We ran DFT (PBE) on rhombohedral W₆Mo [No. 148] and found that its calculated band gap is 0.00 eV.